{"compound": "Pt2PdAu9", "space_group": "P4/mmm", "system": "Cu substituting for Au (site 2 of 4), 1 in 18", "method": "HSE06", "mean density of states in a window of roughly ±0.4 eV centred on E_F [states/eV per atom]": 0.272}
{"compound": "tetragonal Ag1 Al2 Li1 S4", "space_group": "I4̄, #82", "method": "optB88-vdW", "E_f [eV/atom]": -1.23}
{"compound": "trigonal Mg2 Pd4 Sc3", "space_group": "P3̄m1, #164", "system": "(101̄0) facet, 7.9 Å thick film", "method": "r²SCAN+SOC", "calculated band gap [eV]": 0.00}
{"compound": "monoclinic Co4 Ir1 Rh2", "space_group": "C2/m, #12", "system": "(100) facet, 12.7 Å thick film", "method": "HSE12s", "remark": "doubtful: it includes the strain energy of another functional's geometry", "specific surface energy [J/m²]": 1.73}